Calculated properties

InY₃C(100) surface (space group Pm3̄m, no. 221) was studied in r2SCAN meta-GGA, where its surface energy equals 1.25 J/m^2.

InSb₂Te(310) surface (space group P4/mmm, no. 123) was studied in r2SCAN+rVV10, where its surface energy equals 0.47 J/m^2.